DFT results

| Compound | Space group | Method | Volume [Å³/atom] |
|---|---|---|---|
| Mn2ScTaO6 | R3 | DFT-r2SCAN | 11.5 |